DFT results

| Formula | Functional | Remark | Defect segregation energy, E$_{seg}$, from the TaN bulk to the boundary (negative for attraction) [eV] |
|---|---|---|---|
| diffusion of the pair of substitutional F and a vacancy on N sites along the (10-12) twin boundary in WC-type TaN | r2SCAN | not checked against measurements | -5.20 |